MACE-MPA-0 (machine-learned potential) run on hexagonal VAlO3 (space group P63/mmc, #194) finished: shear modulus (Hill average) = 80.37 GPa, Young's modulus (Hill average) = 210.3 GPa, elastic constant C11 = 280.6 GPa, elastic constant C12 = 164.8 GPa, elastic constant C13 = 121.2 GPa, elastic constant C33 = 276.8 GPa